Compound, System, Functional, Remark, Result
wurtzite AlN with Y on 25% of the cation sites, "stress-free, one quasi-random Al36Y12N48 cell", DFT (LDA), not checked against measurements, unit-cell edge length a 3.263 Å; c 5.068 Å
Au transport along the Σ9 (221) symmetric [1-10]-tilt grain boundary in face-centered cubic Cu, -, DFT-PBEsol, the same calculation in r2SCAN missed its lab check, "relative energy of substitutional Au, referenced to the most stable Au state there 0.00 eV; energy of substitutional Au paired with an Cu-site vacancy, relative to the lowest-energy Au state there 0.21 eV; relative energy of the Au interstitial or interstitialcy, referenced to the most stable Au state there 0.95 eV"
InGaZnO4 in the amorphous phase, "O atom (bonded to 2 Ga and 1 Zn; 2.83 Å from the defect) at an O vacancy holding one H (charge -1; as H on metal; the missing O was bonded to 1 In and 3 Ga; nearest metals Ga at 2.0 Å, Ga at 2.2 Å, Ga at 2.5 Å, In at 2.5 Å and In at 2.9 Å)", DFT-r2SCAN, "such values missed their lab check; a learned potential made the glass; metals trap two of the electrons, and in HSE06 such forms are almost never as stable as charge +1", electric quadrupole coupling constant C_Q of the O-17 nucleus 5.12 MHz; EFG tensor asymmetry 0.62
N on Zr's site in free-standing monolayer ZrNCl (β), -, r²SCAN+rVV10+SOC, one charge is never the lowest in HSE06 (negative U); such values missed their lab check, (+/0) defect level above the top of the valence band 1.34 eV; (+/0) defect level below the bottom of the conduction band 0.85 eV; position of the +1/0 defect transition level relative to E_vac -5.60 eV; (0/-) defect level above the top of the valence band 0.81 eV; (0/-) defect level below the bottom of the conduction band 1.38 eV; position of the 0/-1 defect transition level relative to E_vac -6.14 eV